Crystal, Space group, Functional, Remark, Energy relative to the composition-weighted average of Mg5ZnO6 and Cd5ZnO6 in their C2/m forms [meV/atom]
Mg3Cd2ZnO6, C2/m, r²SCAN+D3(BJ), doubtful: it includes the strain energy of another functional's geometry, 57.87